Crystal  Symmetry  Theory  net spin moment [Bohr magnetons per atom]
Ba3MnSb2O9  C2/c  PBE+U  0.33